- ordered Mg0.75Cd0.25Te (P-43m, no. 215), Cu(Mg), ordered phase of the alloy: HSE06 hybrid DFT shortest Cu–Te bond length, q = +1 2.58 angstrom, off-centre displacement of the Cu atom at charge +1 0.08 angstrom, shortest Cu–Te bond length, q = 0 2.62 angstrom, off-centre displacement of the Cu atom at charge 0 0.00 angstrom, shortest Cu–Te bond length, q = -1 2.63 angstrom, off-centre displacement of the Cu atom at charge -1 0.00 angstrom